Simulation summary

Ge$_{5}$S$_{3}$Te$_{2}$ in Immm by DFT-PBEsol (remark: without LO-TO splitting) → top optical phonon 225 cm-1
GeNiSiZr$_{2}$ in C2/m by DFT-PBEsol (remark: without LO-TO splitting) → top optical phonon 415 cm-1
Ca4Hf3TiO11 in Pm by DFT-PBEsol (remark: without LO-TO splitting) → top optical phonon 804 cm-1
HfPdAuAl in F-43m by MACE-MPA-0 (machine-learned potential) (remark: without LO-TO splitting) → top optical phonon 213 cm-1
HfAgSi$_{2}$ (hafnium silver silicide) in P4/nmm by DFT-PBEsol (remark: without LO-TO splitting) → top optical phonon 312 cm-1
Pb$_{3}$In$_{2}$Zn$_{2}$P$_{4}$ (lead indium zinc phosphide) in P$\bar{3}$m1 by PET-OMat-S (machine-learned potential) (remark: without LO-TO splitting) → top optical phonon 241 cm-1
Mo-V compound Mo$_{5}$V$_{3}$ in Cmmm by MACE-MPA-0 (machine-learned potential) (remark: without LO-TO splitting) → top optical phonon 276 cm-1
NaCaLuH$_{6}$ (sodium calcium lutetium hydride) in P$\bar{6}$ by PET-OMat-S+D3(BJ) (machine-learned potential) (remark: without LO-TO splitting) → top optical phonon 1259 cm-1